Computed values

| compound | symmetry | case | method | remark | result |
|---|---|---|---|---|---|
| trigonal SrZnBiH | #156 | - | r²SCAN | without LO-TO splitting | maximum zone-center phonon frequency (no LO-TO splitting) 1316 cm^-1 |
| Ag2AuIn4 | C2/m | - | SevenNet-l3i5 (machine-learned potential) | doubtful: it relaxed to a cell whose proportions differ from the given one's by over 8% | G_Hill 9.01 GPa; aggregate Young's modulus Y (VRH) 25.53 GPa; ν_VRH 0.416; longitudinal sound velocity v_l (polycrystalline) 2.719 km s⁻¹; transverse acoustic velocity v_T in polycrystalline form 1.030 km s⁻¹; Θ_D (elastic) 120.0 K |
| monoclinic CrMn2I6 | #12 | -0.5% equibiaxial strain in (001) | rev-vdW-DF2 | - | maximum spin magnetic moment on a single atom 4.324 μB; strain energy 0.331 meV atom⁻¹; average in-plane stress (tensile positive) -0.298 GPa |
| cubic LiScNiSi | #216 | - | SCAN | doubtful | m_e* 0.86 m₀ |